Computed values

[DFT (r2SCAN)] KAgMgSeS [P-1] (remark: doubtful): hole effective mass (harmonic mean over directions) = 0.716 m₀